mullite-type Bi$_2$Al$_4$O$_9$; DFT-r2SCAN; heat capacity per unit mass at 300 K: 0.395 J/(g K)
Tl2Sc2TeS6 in C2/m, at 300 K; r2SCAN+rVV10; κ$_L$ along a: 1.5 W m⁻¹ K⁻¹; κ$_L$,b: 1.4 W m⁻¹ K⁻¹; lattice thermal conductivity along the c axis: 0.72 W m⁻¹ K⁻¹
ScSbSe$_3$ in R3m, No. 160; r2SCAN and r2SCAN+rVV10; static k value: 38.5
ZnAlPSe in R3m, at 300 K; DFT-r2SCAN; frequency at 50% cumulative lattice thermal conductivity for 100 nm grains: 98 cm⁻¹; frequency at 90% cumulative lattice thermal conductivity for 100 nm grains: 230 cm⁻¹
K6CoSe4 in P63mc, at 300 K; r2SCAN+rVV10; frequency at 50% cumulative lattice thermal conductivity for 100 nm grains: 37 cm⁻¹; frequency at 90% cumulative lattice thermal conductivity for 100 nm grains: 97 cm⁻¹
SrAs2O6 in P-31m, at 300 K; DFT-r2SCAN; frequency at which the normalised accumulated lattice thermal conductivity reaches 50%: 94 cm⁻¹; frequency at which the normalised accumulated lattice thermal conductivity reaches 90%: 344 cm⁻¹
magnesium manganese vanadium oxide MgMn$_2$V$_2$O$_8$ in Amm2, No. 38, T = 600 K; r2SCAN+U; frequency at which the normalised accumulated lattice thermal conductivity reaches 50%: 64 cm⁻¹; frequency at which the normalised accumulated lattice thermal conductivity reaches 90%: 274 cm⁻¹
cesium heptafluoroxenate(VI) in P2$_1$3, No. 198; DFT-r2SCAN; frequency of the most intense Raman mode: 544 cm⁻¹; area percentage of the strongest Raman peak: 41; Raman scattering efficiency of the most intense mode: 210 ×10⁻⁹ per cm per sr; summed Raman efficiency ΣS_i (all peaks): 510 ×10⁻⁹ per cm per sr; average electronic contribution to the dielectric constant: 2.43
MnCoAl$_2$ intermetallic in P4/mmm, No. 123; DFT-r2SCAN; average frequency weighted by the Mn partial VDOS: 205 cm⁻¹; average frequency weighted by the Co partial VDOS: 220 cm⁻¹; average frequency weighted by the Al partial VDOS: 312 cm⁻¹
Ti$_2$Ag intermetallic in I4/mmm, No. 139; DFT-r2SCAN; Δa/a (%) per 1% ΔV/V: 0.35; percent change in lattice parameter c per 1% change in volume: 0.30
Mn2SnF8 in C2/m; DFT-HSE06; optical dielectric constant: 2.33; index of refraction (n): 1.53; Δn: 0.026; R (below E$_g$): 0.043; α$_e$: 10.2 Å³ per formula unit
α-PbO2-type germanium(IV) oxide, holes in the valence band; r2SCAN + SOC; maximum power factor per unit relaxation time (PF/τ) at 300 K: 18 ×10¹⁰ W/(m K² s); maximum power factor per unit relaxation time (PF/τ) at 600 K: 46 ×10¹⁰ W/(m K² s); maximum power factor per unit relaxation time (PF/τ) at 900 K: 57 ×10¹⁰ W/(m K² s)